Compound & Symmetry & Case & Method & Remark & Result \\
\hline
SrInN & - & (100) film, about 10 Å thick (on the ordered crystal's own axes) & DFT-PBEsol & - & density of states within about 0.2 eV of the Fermi level 0.259 states/eV per atom \\
ZrGa2 & Cmmm & (010) surface, 12.8 Å film & DFT (r2SCAN) & doubtful: the k-mesh, or the interpolation on it, may be too coarse & density of states within about 0.2 eV of the Fermi level 0.323 states/eV per atom \\
SrPdAuSn2 & P4/nmm & - & hybrid DFT (HSE06) & - & density of states within about 0.2 eV of the Fermi level 0.344 states/eV per atom \\
CuNi5 & #187 & (11-20) facet, film 6.1 angstroms in thickness & DFT (r2SCAN) & - & density of states within about 0.2 eV of the Fermi level 1.053 states/eV per atom; spin polarisation near the Fermi level -76.52 %; largest spin moment on one atom 0.907 μB \\
MgSc4Zr & P4/mmm & (110) surface, 11.3 Å film & DFT-PBEsol & - & density of states within about 0.2 eV of the Fermi level 1.729 states/eV per atom \\
AgAl4Ge2La & #166 & (10-10) facet, film 4.9 angstroms in thickness & DFT-PBEsol & - & density of states within about 0.2 eV of the Fermi level 0.617 states/eV per atom \\
SrPdSi & P213 & (001) surface, 9.7 Å film & DFT (r2SCAN) & - & density of states within about 0.2 eV of the Fermi level 0.564 states/eV per atom \\
CoNbP & #62 & (100) facet, film 6.1 angstroms in thickness & DFT-PBEsol & - & density of states within about 0.2 eV of the Fermi level 1.007 states/eV per atom \\
Ga2Mn2Se5 & #164 & freestanding sheet, 1L & r²SCAN+rVV10 & not the ground state & density of states within about 0.2 eV of the Fermi level 0.053 states/eV per atom; largest spin moment on one atom 4.524 μB \\
Ca2Ga6Zn & #12 & - & WC & - & density of states within about 0.2 eV of the Fermi level 0.326 states/eV per atom \\
Cu3Pt & #139 & (100) facet, film 7.4 angstroms in thickness & DFT (r2SCAN) & - & density of states within about 0.2 eV of the Fermi level 0.330 states/eV per atom \\
B4FeTa & #191 & (11-20) facet, film 7.7 angstroms in thickness & r²SCAN+rVV10 & doubtful: the cells may be in different spin or electronic states, so their differences needn't come from the stated change & density of states within about 0.2 eV of the Fermi level 0.323 states/eV per atom \\